Computed values

formula & system & method & remark & shortest bond length C-C [Å] & longest bond length C-C [Å] & bond length C-O (to the adsorbate) [Å] \\
\hline
clean diamond(100)-(2×1) surface with symmetric dimers & surface C atom (bonded to 3 C, and to O of the adsorbate; 0.1 Å above the adsorbate-free surface's top heavy atom; one of 2 alike) beside reacted acetic acid (split into C2H3O2 (on C) and H (on C)), surface coverage 0.99 nm⁻² & r2SCAN+rVV10 & other products may be lower & 1.53 & 1.56 & 1.45 \\